First-principles data

formula & symmetry & functional & number of electrons in occupied 4d states per Rh atom & centroid of the occupied Rh 4d PDOS (EF = 0) [eV] & number of electrons in occupied 3p states per Al atom & centroid of the occupied Al 3p PDOS (EF = 0) [eV] \\
\hline
SrRh2Al10 & Cmcm, No. 63 & r²SCAN & 8.5 & -3.57 & 2.2 & -4.11 \\